## Nb4Pt (space group Fmmm), neutral Nb-on-Pt antisite, 35-atom cell
mTASK results
DOS within ~0.4 eV of EF: 0.884 states/eV per atom

## LaPdHg (space group P31m), Zn substituting for Pd (next to 6 Hg and 3 La), 1 in 9
r²SCAN+rVV10 results
substitution energy: 0.73 eV